DFT results

At the ωB97X-D3(BJ) level, gaseous Zn(OEt) (name: ethoxozinc) shows a Zn partial atomic charge (Hirshfeld) of 0.35 e, a Hirshfeld charge on the ethoxy ligand of -0.35 e, an integrated spin density on the Zn atom (Hirshfeld partitioning) of 0.85 and an ethoxy group spin population (Hirshfeld) of 0.15. According to HSE06, the F_O defect in a-In-Ga-O (In/Ga = 1/2) (at an O site originally bonded to Ga at 1.84 Å, In at 2.11 Å, In at 2.19 Å) (remark: a learned potential made the glass; not checked against measurements; one site in one model) has an O vacancy filling energy relative to ½F2 (q = 0 empty, q = +1 filled, E_F at the CBM, negative if exothermic) of -3.85 eV and an O vacancy filling energy relative to ½F2 (q = +2 empty, q = +1 filled, E_F at the CBM, negative if exothermic) of -5.31 eV. According to r2SCAN, H trapped at a vacancy of Ti in TiN [Fm-3m] (H next to 1 N) has a lowest of the three local vibrational mode energies of H (host atoms fixed) of 89 meV, a H LVM energy (middle of 3 modes, fixed host) of 89 meV and a vibrational quantum hν of H in a rigid host (stiffest of three modes) of 398 meV. According to LDA, RP-phase Sr4Ti3O10 ((001) film at +2% biaxial strain, space group Aea2) (remark: not checked against measurements) has an elastic strain energy relative to the stress-free state of 143.1 meV per formula unit and an average in-plane stress σ_avg (> 0 for tension) of 5.0 GPa. According to r²SCAN-D4/SMD//B3LYP-D4, the wet chemical oxidation of the Si-Si bond in silicon (cluster model SiHF2-SiH3) by aqueous HO2⁻ (3 further explicit waters, etchant at 1 mol/L, a second alternative to the lowest path found, multistep oxidation) (remark: this method missed its lab check; rough, as a constrained structure stands in for a saddle) has a Gibbs free energy barrier at 25 °C (largest rise from the reactants or any preceding minimum) of 60.4 kJ/mol. At the r2SCAN level, a Zn atom (bonded to 4 O; 3.87 Å from the defect) at an O vacancy (charge 0; the missing O was bonded to 3 In and 1 Zn; nearest metals In at 1.7 Å, In at 1.9 Å, Zn at 2.2 Å, In at 2.7 Å and In at 3.5 Å) in amorphous phase of In-Ga-Zn-O with 5:1:3 cation stoichiometry (remark: not checked against measurements; a learned potential made the glass; with the core hole its sign may differ) shows an initial-state Zn 1s core-level binding energy shift relative to the Zn average in the defect-free film of 0.04 eV and a Zn 1s binding energy shift without final-state effects, relative to the same atom in the absence of the defect of -0.17 eV. According to HSE06 ΔSCF on r²SCAN geometries, a Ga atom (neighbours O at 1.81, 1.83 and 1.94 Å; H at 1.58 Å; nearest metal Zn at 3.06 Å; 1.58 Å from the defect) at an O vacancy holding one H (charge -1; as H on metal; the missing O was bonded to 1 In, 1 Ga and 1 Zn; nearest metals Zn at 1.6 Å, Ga at 2.0 Å, In at 2.5 Å, Ga at 3.2 Å and Zn at 3.7 Å) in amorphous InGaZnO4 with a low mass density of 4.75 g cm⁻³ (remark: not checked against measurements; a learned potential made the glass; metals trap two of the electrons, and in HSE06 such forms are almost never as stable as charge +1; without the cell's charged background, about 0.2 eV higher per unit of positive charge) has a Ga 2p XPS binding energy shift vs. the mean over Ga atoms in the defect-free film of -0.05 eV. At the rev-vdW-DF2//r²SCAN+rVV10 level, the reaction O-H* + Si(nPr)(OMe)3 → O-Si(nPr)(OMe)2* + MeOH (first ligand exchange) on α-cristobalite SiO2(101) with 4.9 single silanols per nm² (1.63 nm² cell) (remark: not checked against measurements) shows an adsorption energy before reaction (negative if bound) of -1.00 eV, an E(separated products) − E(separated reactants) of -0.71 eV, a reaction energy from separated reactants to separated products, best site found of -0.87 eV, an energy change from separated reactants to products still adsorbed on the surface of -1.09 eV and a desorption energy E_des (gaseous product) of 0.38 eV. According to ωB97M-V//PBE0-D3(BJ), the gas-phase reaction P(CF3)Cl2 → PCl2 + CF3 has a BDE at 298 K of 274.5 kJ/mol, a Gibbs energy change on reaction at 298 K and 1 bar of 220 kJ/mol, a Gibbs energy change on reaction at 500 K and 1 bar of 182 kJ/mol and a Gibbs energy change on reaction at 700 K and 1 bar of 146 kJ/mol. At the r2SCAN level, the (10-10) inversion domain boundary with the Holt structure in silicon carbide [P6_3mc, no. 186] (after sliding sideways from the ideal structure) shows a normal displacement across the fault (positive for expansion) of 0.097 Å. According to PBEsol (partly with r²SCAN force constants) + T-matrix and Boltzmann transport, F replacing Sb in cubic gallium antimonide (neutral, F relaxed off the site, like an interstitial beside a vacancy, 1e20 defects/cm³) (remark: the same calculation in r2SCAN missed its lab check; from a small supercell, whose images affect the defect strongly; the host's gap nearly or wholly closes in this functional; sensitive to a small gap between the defect's levels) has an avg. phonon-defect relaxation rate 1/τ_def (f = 0.5 THz) of 0.57 ns⁻¹, an avg. phonon-defect relaxation rate 1/τ_def (f = 1 THz) of 19 ns⁻¹, an avg. phonon-defect relaxation rate 1/τ_def (f = 1.5 THz) of 73 ns⁻¹, an avg. phonon-defect relaxation rate 1/τ_def (f = 2 THz) of 100 ns⁻¹ and an avg. phonon-defect relaxation rate 1/τ_def (f = 3 THz) of 100 ns⁻¹. According to LAK on r²SCAN geometries, a Zn atom (neighbours O at 1.93, 1.96, 2.16 and 2.18 Å; H at 1.64 Å; nearest metal Zn at 2.83 Å; 1.64 Å from the defect) at interstitial H (charge 0; as H on metal; nearest metals Zn at 1.6 Å, Zn at 1.8 Å, In at 2.7 Å, Zn at 2.9 Å and Zn at 2.9 Å) in amorphous In-Zn oxide (In:Zn = 1:5) (remark: a learned potential made the glass; the structure isn't a minimum in HSE06; the isotropic part lacks core polarization; this form is never the stable one in HSE06) has an A_iso(⁶⁷Zn) of -6.0 MHz, a smallest-magnitude principal value of the ⁶⁷Zn hyperfine tensor of -11.4 MHz, an intermediate-magnitude principal value of the ⁶⁷Zn hyperfine tensor of 12.5 MHz and a principal value of A(⁶⁷Zn) with the largest magnitude of -19.3 MHz.